Calculated properties

AgInAsCl (P3m1), +2% biaxial strain in the (0001) plane, other dimensions held by r2SCAN+rVV10 → E(ε) − E(0) 6.970 meV/atom, half-trace of the in-plane stress tensor (compression negative) 2.032 GPa
Ba2ZrTiO6 (P4/mmm), +1% uniaxial strain along [001] by PET-OMAD-S (machine-learned potential) → E(ε) − E(0) 1.050 meV/atom, applied uniaxial stress (σ > 0 for tension) 2.457 GPa
tantalum niobium bromide (Ta3Nb3Br16) (Cm), +0.5% biaxial strain in the (001) plane by SevenNet-l3i5+D3(BJ) (machine-learned potential) → E(ε) − E(0) 0.490 meV/atom, half-trace of the in-plane stress tensor (compression negative) 0.606 GPa
FePt2Cu (Pmmm), +2% uniaxial strain along [010] by CHGNet 0.3.0 (machine-learned potential) → E(ε) − E(0) 0.751 meV/atom, applied uniaxial stress (σ > 0 for tension) 0.924 GPa
Zn2AsI (R3m), +1% biaxial strain in the (0001) plane by PBEsol → E(ε) − E(0) 1.749 meV/atom, half-trace of the in-plane stress tensor (compression negative) 1.128 GPa
anatase-type stannic oxide, -1.2% biaxial strain in the (001) plane by rigid-ion Morse (force field) → E(ε) − E(0) 4.437 meV/atom, half-trace of the in-plane stress tensor (compression negative) -4.525 GPa
LaHg2 (P6/mmm), -2% biaxial strain in the (0001) plane by r²SCAN (remark: doubtful) → E(ε) − E(0) 8.827 meV/atom
MgCd2SeTe2 (Cm), +1.5% uniaxial strain along [010] by MACE-MPA-0+D3(BJ) (machine-learned potential) → E(ε) − E(0) 0.745 meV/atom, applied uniaxial stress (σ > 0 for tension) 0.489 GPa
ruthenium nickel germanide (RuNiGe2) (P2_1), +1.5% biaxial strain in the (010) plane by AM05 (remark: doubtful: it includes the strain energy of another functional's geometry) → E(ε) − E(0) 13.14 meV/atom
CdI2-type tin(IV) selenide, -1% biaxial strain in the (0001) plane by vdW-DF → E(ε) − E(0) 1.778 meV/atom, half-trace of the in-plane stress tensor (compression negative) -0.955 GPa
magnesium zinc oxide (MgZnO2) (P-4m2), -1.5% biaxial strain in the (001) plane by PBE → E(ε) − E(0) 1.899 meV/atom, half-trace of the in-plane stress tensor (compression negative) -1.623 GPa
Cs2Au2I3Cl3 (Fmm2), -1.2% uniaxial strain along [001] by PET-OMAD-S+D3(BJ) (machine-learned potential) → E(ε) − E(0) 0.569 meV/atom, applied uniaxial stress (σ > 0 for tension) -0.499 GPa
15R-carborundum (R3m), -0.5% biaxial strain in the (0001) plane by MEAM (force field) → E(ε) − E(0) 0.970 meV/atom, half-trace of the in-plane stress tensor (compression negative) -3.012 GPa
magnesium zinc oxide (Mg3Zn5O8) (P3m1), +3% uniaxial strain along [1-100] by rigid-ion Morse (force field) → E(ε) − E(0) 3.078 meV/atom, applied uniaxial stress (σ > 0 for tension) 2.815 GPa
barium lead tin oxide (BaPbSn2O6) (Amm2), -0.8% biaxial strain in the (001) plane by rev-vdW-DF2 → E(ε) − E(0) 1.874 meV/atom, half-trace of the in-plane stress tensor (compression negative) -2.402 GPa
scandium indium nitride (ScIn3N4) (Pm-3m), -4.5% biaxial strain in the (001) plane, other dimensions held by PBE → E(ε) − E(0) 70.92 meV/atom, half-trace of the in-plane stress tensor (compression negative) -22.62 GPa